Calculations on rhombohedral NaLiTaNbO$_6$ (space group R3) with optB88-vdW (remark: doubtful: it includes the strain energy of another functional's geometry) yield a formation energy referenced to the R3 phases of NaLiNb$_2$O$_6$ and NaLiTa$_2$O$_6$ of 2.590 meV atom⁻¹.